Calculated properties

## In3NP2(11-20) surface (No. 156), 7.9 Å thick
hybrid DFT (HSE06) results
calculated band gap: 1.5 eV

## PtNiGe2 (Pmn21), (100) surface, 7.3 Å film
PW91 results
work function: 4.7 eV

## SrZrO3 (Pnma), (100) surface, 8.8 Å film
DFT-PBE results
mean distance to the nearest neighbour: 2.130 Å
distance between the film's outermost nuclei: 7.712 Å
shortest distance between two atoms: 1.932 Å

## Ba3Al2Si2 (Immm), neutral Al-on-Si antisite, 35-atom cell
DFT-PBEsol results
density of states within about 0.4 eV of the Fermi level: 0.577 states/eV per atom